Computed values

gas-phase reaction SnMe2(NH2)2 → SnMe2(NH2) + NH2
functional: ωB97M(2)//PBE0-D3(BJ)
remark: not checked against measurements
bond dissociation enthalpy at 298 K: 323.3 kJ/mol

gaseous MoH2Cl2, name: dichlorodihydridomolybdenum
functional: ωB97M-V//ωB97X-D3(BJ)
Mo 4d share of the orbital emptied by vertical ionization: 71 %
Cl 3p share of the orbital emptied by vertical ionization: 26 %
root-mean-square radius of the orbital emptied by vertical ionization: 1.5 Å

amorphous In-Ga-Zn oxide (In:Ga:Zn = 1:1:4), O atom (bonded to 1 In and 3 Zn; 3.00 Å from the defect) at interstitial H (charge -1; as a hydroxyl; nearest metals Zn at 2.4 Å, Zn at 2.5 Å, Ga at 2.5 Å, Ga at 2.8 Å and In at 3.2 Å)
functional: r²SCAN
remark: such values missed their lab check; a learned potential made the glass; it may ionize in a larger cell; metals trap two of the electrons, and in HSE06 such forms are almost never as stable as charge +1; includes a lasting rearrangement of the glass
quadrupole coupling C_Q of ¹⁷O: -2.71 MHz
field-gradient asymmetry η: 0.24

zinc blende Al0.75Sc0.25N doped with 8.33% Y on the cation sites, no applied stress, one SQS realization with cell contents Al32Sc12Y4N48
functional: r²SCAN+rVV10
volume per cation site: 23.72 Å³

BH2* dissociation to BH* + H* at the (111) surface of copper
functional: optB88-vdW//rev-vdW-DF2
remark: not checked against measurements
reaction energy (each species adsorbed separately): 0.29 eV

Si2N2O (Cmc21), Al–vacancy defect pair (Al_Si–V_N), charge +1, spin 1/2, about C1 symmetry, nucleus: Si with 1 O at 1.59 Å and 2 N at 1.69 to 1.70 Å, with the most spin
functional: HSE
remark: this charge is never the stable one; not fully relaxed; the isotropic part lacks core polarization
principal ²⁹Si hyperfine value (smallest in size): -207 MHz
principal ²⁹Si hyperfine value (middle in size): -208 MHz
principal ²⁹Si hyperfine value (largest in size): -292 MHz

near-interface Ga dangling bond with three N back-bonds at Si3N4 on both polar faces of GaN, 0.6 Å into the GaN from interface 1, the Ga face, (0001), of GaN against Si3N4, total charge 0, reaction: Ga• + H2 → Ga-H + H
functional: RPBE
remark: one path at one site in one model; the released atom ends up bonded, not free; the H2 is bound to the site; not checked against measurements
forward barrier: 0.70 eV
reverse barrier: 1.31 eV
reaction energy (final less initial state): -0.61 eV

Ce-substituted Pca2₁ Hf0.5Zr0.5O2, 25% of cation sites, no applied stress, one SQS realization with cell contents Hf12Zr12Ce8O64
functional: HSE
remark: not checked against measurements; the polar phase is strongly distorted
calculated band gap (counting any defect levels): 3.88 eV

barium-doped tetragonal HfO2 (space group P42/nmc) with Ba on 3.12% of its cation sites and compensating vacancies on 1.56% of its O sites, epitaxially strained to the (001) plane of the polar phase at +2% biaxial strain, in its own lowest-energy orientation, single Hf31BaO63 SQS
functional: r²SCAN+rVV10
remark: the tetragonal cell is distorted, and is tetragonal only on average
density: 10.022 g/cm³
effective polar phonon frequency: 217 cm-1

O vacancy–N complex near the amorphous Al2O3/bixbyite In2O3(001) interface, in the bixbyite In2O3 region, d = 2.4 Å from interface 1
functional: HSE
remark: one site in one model; a metastable level; this method missed its lab check
transition level above valence band of bixbyite In2O3 (+3/+2): 1.58 eV
transition level above valence band of bixbyite In2O3 (+2/+1): 1.75 eV
transition level above valence band of bixbyite In2O3 (+1/0): 1.37 eV

lutetium-doped wurtzite AlN (33.3% of cation sites), (0001) film, biaxial strain ε = 0%, one quasi-random cation arrangement in an Al32Lu16N48 cell
functional: DFT-LDA
remark: the same calculation in r2SCAN+rVV10 missed its lab check
optical permittivity perpendicular to c: 5.44
optical permittivity along c: 5.64

a free-standing (100) film of 6 cation layers cut from antipolar orthorhombic (Pbca) ZrO2, indexed on a 10.1 × 5.3 × 5.1 Å cell, in-plane lattice relaxed, with areas as cut, bare
functional: HSE06 on r²SCAN+rVV10 geometries
remark: not checked against measurements
surface energy (mean of both faces): 1.73 J/m2
energy relative to the bulk monoclinic (P21/c) phase: 536.6 meV per cation
energy of the crystal that it was cut from relative to the bulk monoclinic (P21/c) phase: 55.1 meV per cation
magnitude of the difference between its faces' vacuum levels: 0.00 eV

clean W(110), reaction Mo(CO)6 → Mo(CO)5* + CO* at a full inhibitor layer of 1,2,4-triazole (bound by triazole → C2H3N3*; 2.7 per nm²), 10 Pa gas pressure, 1.48 nm² cell
functional: transition-state theory on optB88-vdW//r²SCAN+rVV10
remark: not checked against measurements; an unconfirmed saddle; the product can fall back, so it assumes a further step that takes 1 s; with estimated vibrations
log10 of the net rate per site in s⁻¹, ignoring competing reactions (150 °C): 4.1
log10 of the net rate per site in s⁻¹, ignoring competing reactions (250 °C): 0.9
log10 of the net rate per site in s⁻¹, ignoring competing reactions (350 °C): -1.7

reaction MoO2Cl(g) + e⁻ → MoOCl⁺(g) + O⁻(g) + e⁻
functional: PBE0-D3(BJ)//ωB97X-D3(BJ)
remark: not checked against measurements
thermochemical threshold energy at 0 K: 12.98 eV

CH2CCH* dissociation to CHCCH* + H* at the (110) surface of molybdenum
functional: rev-vdW-DF2
remark: not checked against measurements
reaction energy (each species adsorbed separately): -0.33 eV

the gas-phase ligand exchange RuCp2 + AlH3 → RuHCp + AlH2Cp
functional: r²SCAN-D4//ωB97X-D3(BJ)
remark: not checked against measurements; one step's saddle wasn't found in DFT
transition-state enthalpy at 298 K (relative to the separated reactants, singlet path, step 1 of 2): 57.0 kJ/mol

Ruddlesden-Popper Sr3Ti2O7 with 2 La_Sr + 2 Al_Ti in a supercell of 2 formula units, lowest arrangement found, stress-free, space group Cmcm
functional: r²SCAN+rVV10
remark: not checked against measurements
share of O in the valence band edge: 0.96
share of Ti in the conduction band edge: 0.85
share of La in the conduction band edge: 0.07
share of O in the conduction band edge: 0.06

bare TiN(100), WCl5 adsorbed on a full inhibitor layer of butanethiol (bound by BuSH → C4H9S* + ½ H2; 5.6 per nm²), 1.78 nm² cell
functional: r²SCAN+rVV10
remark: not checked against measurements; the reference layer relaxed to a lower form
molecular adsorption energy (negative if bound): -0.66 eV

Si(100)-(2×1):H with one H per dimer atom, etch step (*Si)2SiH2 → the surface without it + SiH2(g) (SiH2 leaving; once the site has reacted with 1 H2), 1.18 nm² slab model
functional: r²SCAN+rVV10
change in the cell's outward dipole (after the step, with any gaseous product gone, from the surface before the step): -0.03 e Å

the Si adatom on Si-terminated fluorite CoSi2(111), ideal cut, lowest-energy termination
functional: r²SCAN + transition-state theory with r²SCAN vibrations
remark: this method missed its lab check on pure metals' adatoms; its lowest form is Si on Co's site plus Co adatom; the vibrations may not be converged with the k-points; this ideal face wouldn't be stable in equilibrium
log10 of the defect's own diffusion coefficient in cm²/s at 300 °C: -8.8

4H-SiC (P63mc), O–O defect pair (O_C–O_C), 4H phase, net charge -1, total spin 1/2, both on carbon h sites, approximate point group C1
functional: PBEsol on HSE06 geometries
net spin on all the C atoms: 0.30 electrons
net spin on all the O atoms: 0.03 electrons
net spin on all the Si atoms: 0.67 electrons

the reaction tmeda* → CH3N(CH2)CH2CH2N(CH3)CH3* + H* on Al/Ni-terminated NiAl(110), tmeda: tetramethylethylenediamine
functional: optB88-vdW//rev-vdW-DF2
remark: the same calculation in rev-vdW-DF2 missed its lab check
activation barrier from the adsorbed reactant: 1.39 eV
energy of the transition state relative to the gas-phase reactant: -0.18 eV

CH3NH2* dissociation to CH3* + NH2* on NbSi2(10-12)-Si
functional: harmonic transition-state theory on rev-vdW-DF2
remark: this method missed its lab check on barriers; the surface itself rearranges
log10 of the forward rate constant in s⁻¹ (200 °C): -1.8
log10 of the forward rate constant in s⁻¹ (300 °C): 1.0
log10 of the forward rate constant in s⁻¹ (400 °C): 3.1

gaseous tetracarbonylnickel (Ni(CO)4), Ni atom (bonded to 4 C), isolated molecule
functional: RPBE ΔSCF on r²SCAN+rVV10 geometries
remark: its lab check passed, but lacked some of these elements; its calibration, in a metal, may not carry over; less sure for a transition metal in a compound
core-level Ni 2p3/2 binding energy (from the vacuum level, calibrated to one measured line): 861.64 eV